Calculated properties

crystal; symmetry; system; theory; volume [Å³ per atom]
Ir8Ge; I4/mmm; +3% biaxial strain in the (110) plane; DFT-PBEsol; 14.5
CuAgPtNiAl4; Pmmm; -; DFT-HSE06; 13.8